crystal  system  theory  remark  distance from the attacked As to the leaving Se [Å]  distance from the attacked As to the molecule's attacking H [Å]  distance from the molecule's attacking H to the transferred H [Å]  distance from the leaving Se to the transferred H [Å]
amorphous-phase As₂Se₃  reaction As-Se + H2 → As-H + H-Se of one molecule with one As-Se bond, in the final state of the reaction at As in 3-fold Se coordination, cleaving a typical 2.45 Å bond to Se that linked 2 As at an angle of 85°  r2SCAN+rVV10  a learned potential made the glass  3.11  1.54  2.70  1.48